formula & space group & system & theory & remark & substitution energy [eV] \\
\hline
monoclinic Ge$_3$Si$_7$Sn$_2$ & Pm & C-for-Ge substitution ($\mathrm{C_{Ge}}$) (site 2 of 3), substituted fraction x = 1/6 & HSE06 & doubtful: it includes the strain energy of another functional's geometry & 2.08 \\